Computed values

PBEsol ΔSCF on r2SCAN+rVV10 geometries gives a Cl atom (in Cl2Hf; bonded to Hf; one of 2 alike) of the adsorbed product of the step O-H* + O-HfCl3* → (O)2HfCl2* + HCl (earlier: HfCl4 binds at O-H and loses Cl as HCl) on OH- and H-passivated Si(100)-2×1 (one of each per dimer, OH lining one side of the row and H the other) (adsorbed at a surface density of 0.85 × 10¹⁴ per cm²) (remark: not checked against measurements; the product may have lower forms) a Cl 2p3/2 core-electron binding energy shift (ΔCEBE) relative to Cl bound to Hf in an isolated HfCl₄ molecule of -2.14 eV.
r2SCAN-D4//ωB97X-D3(BJ) gives gas-phase negative ion formation via e⁻ + ZnFBr → ZnF⁻ + Br (remark: not checked against measurements) a thermochemical reaction threshold ΔE(0 K) of 1.97 eV.
PBEsol on HSE06 geometries predicts that the Zn_Ga–Zn_Ga pair in IGZO (InGaZnO₄) (No. 10) (Ga and Zn arranged in rows, +1 charge state, total spin 3/2, symmetry close to Cs) (remark: a mean over unlike nuclei or directions) has a total gallium spin population of -0.01 electrons, a total indium spin population of -0.01 electrons, a total oxygen spin population of 2.64 electrons and a total zinc spin population of 0.38 electrons.
ωB97M-V//ωB97X-D3(BJ) predicts that the gas-phase dissociation SiMe3(acac)⁻ → SiMe3 + acac⁻ (acac: acetylacetonato) (remark: not checked against measurements) has an E_diss at 0 K of 1.84 eV.
r2SCAN-D4//ωB97X-D3(BJ) predicts that CCl⁺ formation from gas-phase CClBr (e⁻ + CClBr → CCl⁺ + Br + 2e⁻) has a thermochemical reaction threshold ΔE(0 K) of 11.81 eV.
detailed balance with unit sticking on rev-vdW-DF2 gives H₂* on Rh(111) (remark: this method missed its lab check on binding energies) a log10(k_des/s⁻¹) at 200 °C of 9.4, a log10(k_des/s⁻¹) at 300 °C of 10.2 and a log10(k_des/s⁻¹) at 400 °C of 10.7.
CCSD(T)//ωB97X-D3(BJ) gives gaseous SbFCl (name: chlorofluoroantimony) (remark: not checked against measurements; a ground state's spin is unsure) an EA (adiabatic) of 1.66 eV and a vertical detachment energy of the anion of 1.76 eV.
ωB97M-V//ωB97X-D3(BJ) predicts that gaseous LaF3 (name: lanthanum trifluoride) has a F 2p character of the vertically ionized orbital of 93 %, a La 5p character of the vertically ionized orbital of 5 % and a √⟨r²⟩ of the orbital emptied upon vertical ionization of 2.2 Å.
HSE06 on r2SCAN geometries predicts that Si₃Ge in the P-4m2 structure with 4.17% B occupancy of the Si sublattice (1.5×10²¹ cm⁻³) (ordered alloy, periodic array of neutral dopants, site beside 4 Si, at the undoped r2SCAN lattice, site symmetry -42m, no spin-orbit coupling) (remark: not checked against measurements; another form is close in energy, and other methods may prefer it) has an EV(doped) − EV(undoped) with the host cores aligned of 0.188 eV, a VBM spectral weight of 99 %, a B contribution to the valence band maximum of 3.5 %, a conduction-band shift ΔEc relative to the undoped crystal, aligned at the host cores of 0.045 eV, a fraction of spectral weight preserved at the conduction band edge of 99 % and a CBM weight on B of 0.0 %.
RPBE//rev-vdW-DF2 predicts that the reaction Ti(CH3CH(CH3)O)* → Ti(CH3C(CH3)O)* + H* on Si-terminated C49-TiSi2(021) (axes a < c < b) (remark: the barrier may be too low, as DFT didn't follow the whole path) has a barrier height from the adsorbed reactant to the transition state of 1.23 eV.
PBE0-D3(BJ)/SMD//B3LYP-D4 gives the aqueous cleavage of the Ge-Ge bond of Ge(GeH3)2F-GeH3 (a cluster model of germanium) by water (3 further explicit waters, in pure water, direct path with no adduct) (remark: this method missed its lab check; the change with temperature is unreliable; a lower path may exist; ωB97M-V's barriers for Ge and SiGe are far above those from measured etch rates) a log10 k (Eyring, per bond, k in s⁻¹, 80 °C, pure water) of -10.5 and a log10 k (Eyring, per bond, k in s⁻¹, 160 °C, pure water) of -7.6.
r2SCAN+rVV10//rev-vdW-DF2 gives Mo₃Al(100) (No. 223) (outer planes as cut: Mo/AlMo2/Mo/AlMo2 at depths of 0.0/1.2/2.5/3.7 Å) (remark: not checked against measurements) a γ_surf (at mid-range chemical potentials) of 3.50 J/m^2.
ωB97M-V//ωB97X-D3(BJ) gives the gas-phase ligand exchange BCl3 + AlH(CH3)2 → BHCl2 + Al(CH3)2Cl an Eckart tunnelling factor κ at 100 °C for the highest TS of 1, an Eckart tunnelling factor κ at 200 °C for the highest TS of 1, an Eckart tunnelling factor κ at 300 °C for the highest TS of 1 and an Eckart tunnelling factor κ at 400 °C for the highest TS of 1.
r2SCAN+rVV10 predicts that an isolated Ru adatom on Ta(110) whose top layer contains Sb at a fraction of 1/4 (remark: probably depends on the cell's size; the added element's arrangement is assumed) has a nearest Ta neighbor distance in the transition-state geometry of the most favorable hop of 2.29 Å, a height h at the TS of the most favorable hop, above the top atom of the clean surface of 1.16 Å, a Bader charge at the saddle point for the most favorable hop of -0.69 e and a magnitude of the adatom's Hirshfeld magnetic moment (spin only) at the easiest hop's transition state of 0.26 μ_B.
HSE06 predicts that the point defect Ge_Hf in zircon-type hafnium silicate (remark: the carriers may be the host's own; a charge may not be stable; a further charge may be stable) has a q_max (stable charge states) of 2 e.
RPBE on rescaled r2SCAN geometries gives the bound Cl–vacancy pair, with the vacancy on the Ir site, in IrAl (No. 221) (Cl adjacent to 8 Al and 1 Ir) (remark: not checked against measurements; the real crystal is probably full of vacancies, unlike this ideal one; the small cell strains the interstitial, raising its energy) an interstitial Cl–vacancy binding energy without zero-point correction (positive = attractive) of 4.22 eV and an Eb(Cl–vacancy) for interstitial Cl (positive = bound, incl. r²SCAN ZPE) of 4.27 eV.
r2SCAN+rVV10 gives the reaction Si-O + HBr → Si-Br + H-O of one molecule with one Si-O bond in porous organosilicate glass (SiCOH) with two methyl groups to three Si (modelled as Si27C18O45H54) (at one 1.64 Å bond picked for a low transition state, with the attacked Si bonded to 3 O and 1 C, and the leaving O to 2 Si at an angle of 133° to the bond, in the product) (remark: the glass is a bond-switching model) a net atomic charge on the attacked Si (Bader) of 3.02 e, a net Bader charge on the departing O of -1.47 e, a Bader charge on the Br atom of the molecule of -0.71 e and a Bader charge on the transferred H atom of 0.64 e.
optB88-vdW//r2SCAN+rVV10 gives dicarbonyl(methylcyclopentadienyl)(nitrosyl)molybdenum adsorbed on amorphous SiO₂ surface with an OH density of 4.1 nm⁻² (supercell area of 1.45 nm²) (remark: not checked against measurements; one patch of a glass that a learned potential made; the slab has a lower form) a non-dissociative adsorption energy (negative if bound) of -1.40 eV.
r2SCAN-D4/SMD//B3LYP-D4 predicts that hydrolytic Hf–N bond cleavage with H₃O⁺ in acidic aqueous solution (oxidised hafnium nitride surface modelled as a Hf(OH)₃-NHHf(OH)₃ cluster) (3 more waters included explicitly, 1 mol dm⁻³ etchant, proceeds by hydrolysis) (remark: this method missed its lab check; rough, as its top isn't a saddle; the metal has fewer neighbors than in many solids, so may react far more easily than its film; the metal may hold too few waters; ωB97M-V's barriers on metals are below measured ones; forms with a further bridge, which can be much lower, were left out) has an activation free energy at 25 °C (largest rise from the reactants or any earlier minimum) of 53.7 kJ mol⁻¹ and a decadic logarithm of the Eyring–Polanyi rate per bond in s⁻¹ at 25 °C with etchant at 1 mol dm⁻³ of 3.4.
PBE0-D3(BJ) on r2SCAN+rVV10 geometries predicts that the reaction Si-CH3 + HBr → Si-Br + CH4 of one molecule with one Si-CH3 bond in hydrogenated amorphous silicon carbonitride (SiCN:H) with 39% H (modelled as Si36N22C28H54) (lowest found in a search over such bonds) (remark: barely checked against measurements; the glass is a bond-switching model; probably about 0.2 eV too low, to judge by coupled cluster on molecules; a higher saddle may lie on the way) has a TS energy (relative to the isolated molecule and bare glass) of 0.47 eV.
r2SCAN+rVV10 predicts that a substrate-free HfO₂ film with a thickness of 8 cation layers, cut parallel to the (011) plane of the polar Pca21 crystal (bulk polarization along c, 1×2 supercell, OH⁻ on the positive termination and H⁺ on the negative one, each at a coverage of 3 per 74 Å² cell) (remark: not checked against measurements; it may have no barrier to the lower form; only metastable) has a deviation of the cation interplanar spacing d_7,8 from its bulk value (planes indexed from the surface with positive polarization charge) of -6.2 %.
ωB97X-D3(BJ) predicts that the pre-reaction complex of the gas-phase protolysis ScBr₃ + HCOOH → Sc(HCOO)Br₂ + HBr (singlet spin state) has a relative entropy at 298 K and 1 bar (vs. separated reactants) of -159.5 J/(mol K) and a net Hirshfeld charge on the first reactant moiety of -0.23 e.
rev-vdW-DF2 gives the reaction CoI* → Co* + I* on Co/Si-terminated CoSi(100) (remark: this method puts whole depositions too far uphill) a reaction energy with each species adsorbed separately of 0.77 eV.
HSE06 (relaxed in HSE06) gives an O vacancy occupied by two H in amorphous In-Ga-Zn oxide with In:Ga:Zn = 2:1:3 (mean over sites, EF = E_CBM, vs. ½O₂ and ½H₂) (remark: a learned potential made the glass; not checked against measurements) an E_form, charge state +2 of 2.33 eV and an E_form, charge state 0 of 3.73 eV.